CdZn4Te5 (I-4m2), -0.5% uniaxial strain along [001] | bond-order (force field) | volume: 28.6 Å³ per atom